Simulation summary

Q: What does DFT-r2SCAN give for a (110)-oriented surface of AuInSn intermetallic in C2/m (t_film = 10.7 Å)?
A: The average DOS within approximately ±0.2 eV of the Fermi level is 0.416 states/eV per atom.

Q: What does DFT (LDA) give for a (100)-oriented surface of hafnium germanide (Hf₃Ge₂) in P4/mbm (t_film = 14.2 Å)?
A: The average DOS within approximately ±0.2 eV of the Fermi level is 0.856 states/eV per atom.

Q: What does r2SCAN+rVV10 give for NiCu in C2/m (remark: doubtful)?
A: The average DOS within approximately ±0.2 eV of the Fermi level is 0.990 states/eV per atom.

Task: estimate the DFT (LDA) result for a nanosheet of ZnGe₂SiTe₂ in R3m (2 layers thick).
Answer: average DOS within approximately ±0.2 eV of the Fermi level 0.276 states/eV per atom

Q: What does optB88-vdW give for the (110) surface of GeAlAsSe in P4/mmm (10.9 Å film)?
A: The average DOS within approximately ±0.2 eV of the Fermi level is 0.205 states/eV per atom.

Task: estimate the DFT-r2SCAN result for CsCl-type LaHg in Pm-3m.
Answer: average DOS within approximately ±0.2 eV of the Fermi level 1.358 states/eV per atom and Fermi-surface average of v_F 3.189 10⁵ m/s

Task: estimate the DFT-PBE result for a (111)-oriented surface of Cu (t_film = 10.3 Å).
Answer: average DOS within approximately ±0.2 eV of the Fermi level 0.283 states/eV per atom

Task: estimate the DFT-PBE result for a (001)-cut slab of MoPt intermetallic (~10 Å thick ({10-10} of the parent hexagonal lattice), outermost Pt replaced by Ag).
Answer: average DOS within approximately ±0.2 eV of the Fermi level 1.056 states/eV per atom

Task: estimate the r2SCAN+D3(BJ) result for a (110)-oriented surface of anatase IrO₂ in I4₁/amd (t_film = 6.8 Å).
Answer: average DOS within approximately ±0.2 eV of the Fermi level 0.627 states/eV per atom

Q: What does PBE+D3 give for a (111)-cut slab of Mg₃Cd intermetallic (roughly 8 Å in thickness, outermost Cd sites occupied by Ag) (remark: doubtful)?
A: The average DOS within approximately ±0.2 eV of the Fermi level is 0.565 states/eV per atom.

Q: What does DFT (LDA) give for the (110) surface of rock-salt YBi in Fm-3m (8.8 Å film)?
A: The average DOS within approximately ±0.2 eV of the Fermi level is 0.312 states/eV per atom.

Task: estimate the DFT-PBE result for L12 LaPd3 in Pm-3m.
Answer: average DOS within approximately ±0.2 eV of the Fermi level 0.246 states/eV per atom and Fermi-surface average of v_F 7.438 10⁵ m/s

Q: What does PBE+D3(BJ) give for the (311) surface of δ′-LiAl3 in Pm-3m (12.1 Å film)?
A: The average DOS within approximately ±0.2 eV of the Fermi level is 0.364 states/eV per atom.

Q: What does DFT-PBEsol give for a (100)-oriented surface of hafnium zirconium titanium nitride (HfZr₂Ti₃N₆) in C2/m (t_film = 9.3 Å)?
A: The average DOS within approximately ±0.2 eV of the Fermi level is 0.420 states/eV per atom.

Task: estimate the DFT-r2SCAN result for the (001) surface of WNbSi4 in I41/amd (12.0 Å film).
Answer: average DOS within approximately ±0.2 eV of the Fermi level 0.355 states/eV per atom

Task: estimate the DFT-PBEsol result for a (112̄0)-oriented surface of AlCu intermetallic in R3̄m (t_film = 5.5 Å) (remark: doubtful).
Answer: average DOS within approximately ±0.2 eV of the Fermi level 0.437 states/eV per atom